Computed values

rev-vdW-DF2//r²SCAN+rVV10 predicts that the reaction SiH3* → SiH2* + H* (decomposition of an adsorbed fragment; the group's H moves to a surface Si atom that is three or more bonds from its site, and its Si atom bonds to a surface Ge atom that is two bonds from its site) at the two atoms of one dimer (Si-SiH3 and Si-H) on otherwise clean Si0.5Ge0.5(001)-(2×1) strained to the Si lattice constant (−2.0%) (surface supercell of 2.36 nm²) (remark: r2SCAN+rVV10 missed its lab check on barriers; a spin crossing wasn't calculated; a state with two lone dangling bonds may have a lower, spin-polarized form; a structure isn't fully relaxed; one random arrangement of the alloy; the reference surface relaxed to a lower form) has an E_a of 1.17 eV and a reverse reaction barrier of 0.98 eV.